Calculated properties

At the r²SCAN level, tetragonal K2CuAuCl6 [No. 139] shows a ΔE_f of -1.3 eV/atom.
At the r²SCAN level, orthorhombic Mg2Cd3AuCu2 [No. 21] shows a ΔE_f of -0.1 eV/atom.
At the PET-OMat-S (machine-learned potential) level, Y3Li4Ge4 [Immm] shows a ΔE_f of -0.7 eV/atom.
According to r2SCAN+D3(BJ), orthorhombic C13H6F4O4Se [No. 19] has a ΔE_f of -0.5 eV/atom.
At the PBEsol+D3 level, rhombohedral Cs3Rb2AuSbP [No. 160] (remark: doubtful: it includes the strain energy of another functional's geometry) shows a ΔE_f of -0.4 eV/atom.
At the GGA-PBEsol level, trigonal Ti3W3Al2C4 [No. 156] shows a ΔE_f of -0.6 eV/atom.
According to SCAN, trigonal HfW4Si3C8 [No. 156] (remark: doubtful: it includes the strain energy of another functional's geometry) has a ΔE_f of 0.3 eV/atom.
According to GGA-PBEsol, orthorhombic Hf3NiP [No. 63] has a ΔE_f of -0.7 eV/atom.
According to GGA-PBEsol, Ta2CrWN2 [P21/m] has a ΔE_f of -0.9 eV/atom.
At the r2SCAN+rVV10 level, monoclinic C8H18N2O4 [No. 12] shows a ΔE_f of -0.5 eV/atom.
At the WC level, Ru2B3 [P63/mmc] shows a ΔE_f of -0.4 eV/atom.
According to SevenNet-l3i5 (machine-learned potential), CaCo5 [P6/mmm] has a ΔE_f of 0.0 eV/atom.
At the DFT-LDA level, rhombohedral Cr2CdC [No. 160] (remark: doubtful: it includes the strain energy of another functional's geometry) shows a ΔE_f of 0.1 eV/atom.
According to PBEsol+D3(BJ), monoclinic Sb2STe2 [No. 10] (remark: doubtful: it includes the strain energy of another functional's geometry) has a ΔE_f of -0.1 eV/atom.
According to MS0, tetragonal Pb2SnSiSb4 [No. 82] has a ΔE_f of 0.2 eV/atom.
According to r²SCAN, monoclinic TlTeS [No. 14] has a ΔE_f of -0.1 eV/atom.